Computed values

When Zn₈Pd [I4/mmm, #139] is calculated with SevenNet-0 (machine-learned potential), the formation energy is -0.17 eV/atom.

We ran r2SCAN meta-GGA on CsICl₆ [R3̄m, #166] (remark: doubtful) and found that its electron effective mass is 0.88 m_e.

We ran rev-vdW-DF2 on In₂SeS [P6̄m2, #187] and found that its elastic constant C13 is 12.25 GPa, its elastic constant C33 is 34.00 GPa, its elastic constant C44 is 8.73 GPa and its Poisson's ratio (Hill average) is 0.273.

When a (111)-oriented film of Pt₆Cr₂B (about 14 Å thick, orientation given in the ordered crystal's axes, with tungsten in place of the outermost chromium) is calculated with PBEsol+DMFT, the largest lasting moment of a d shell in the paramagnet is 4.340 μB and the largest instantaneous moment of a d shell is 4.425 μB.

We ran GAM on a (100)-oriented film of Zn₂Ca₂Sr (about 9 Å thick, orientation given in the ordered crystal's axes, with barium in place of the outermost calcium) and found that its computed band gap is 0.00 eV.

When a lithium substitutional on platinum (LiPt) in a sheet of PtTeSe₄ (25% Li substitution) is calculated with HSE06 hybrid DFT (remark: doubtful), the work function is 5.49 eV.

When SiC3O8 [C2] is calculated with DFT (PBEsol) (remark: doubtful: the cell and its end members may not have kept one structure), the energy of mixing from SiO2 and CO2 in the P1 structure is 19.31 meV/atom.

When a Sn₆Co₆Ti(101̄1) slab [P6/mmm, #191] (12.0 Å thick layer) is calculated with DFT (PBEsol), the computed band gap is 0.00 eV.

When a Pd₄RuSc₅(110) slab [P4/mmm, #123] (9.1 Å thick layer) is calculated with DFT (PBEsol) (remark: doubtful), the density of states within about 0.2 eV of the Fermi level is 0.590 states/eV per atom.

When a lithium substitutional on magnesium (LiMg) in MnLa₂MgO₆ [R3̄, #148] (substituted fraction x = 1/4) is calculated with HSE06 hybrid DFT, the computed widest gap near the Fermi level is 3.561 eV, the computed gap between filled and empty levels is 0.000 eV, the net spin moment of the cell is 11 μB and the largest spin moment on one atom is 2.922 μB.

When a strontium substitutional on barium (SrBa) in rhombohedral barium bismuthate (substituted fraction x = 1/6) is calculated with r2SCAN meta-GGA, the substitution energy is 0.20 eV.

When In₂NiPd₉ [P4/mmm, #123] is calculated with HSE06 hybrid DFT (remark: doubtful), the spin polarisation near the Fermi level is -24.99 % and the largest spin moment on one atom is 1.049 μB.

We ran Stillinger-Weber (force field) on Zn₄HgS₃Te₂ [Cm, #8] and found that its shear modulus (Hill average) is 29.35 GPa, its Young's modulus (Hill average) is 78.92 GPa, its Poisson's ratio (Hill average) is 0.345, its longitudinal speed of sound in a polycrystal is 4.699 km/s, its transverse speed of sound in a polycrystal is 2.288 km/s and its elastic Debye temperature is 265.0 K.

When Ge₈SSe₆Te [Pm, #6] is calculated with mTASK, the computed widest gap near the Fermi level is 1.389 eV and the computed gap between filled and empty levels is 1.389 eV.

When the (010) surface of Sc2ZrCoCu2Al3 [Amm2] (11.3 Å film) is calculated with DFT-LDA, the density of states within about 0.2 eV of the Fermi level is 0.892 states/eV per atom.

We ran r2SCAN+D4 on an AlGa₄InSb₆(010) slab [Cm, #8] (13.1 Å thick layer) and found that its electron affinity is 3.90 eV.